Nb by DFT (PBEsol) → lattice constant a 3.271 Å; vs measured: a = 3.3 Å (cubic)